formula & symmetry & method & result \\
\hline
BaTaO$_{2}$N (BTON) & Pmc2$_{1}$, #26 & PBEsol & ρ$_{calc}$ 8.79 g/cm³ \\
MgAg2 & Cmcm & r2SCAN & ρ$_{calc}$ 7.53 g/cm³; energy relative to competing phases 10 meV/atom; E$_{coh}$ per atom 2.63 eV atom⁻¹; density of states at the Fermi energy 0.25 per eV per atom \\
Cs2 F4 O1 Ti1 & P4mm, #99 & r2SCAN & ρ$_{calc}$ 3.87 g/cm³; energy relative to competing phases -18 meV/atom; E$_{coh}$ per atom 4.92 eV atom⁻¹ \\
Dy3 S6 Sc2 & C2/m, #12 & PBEsol & ρ$_{calc}$ 5.66 g/cm³; density of states at the Fermi energy 0.39 per eV per atom \\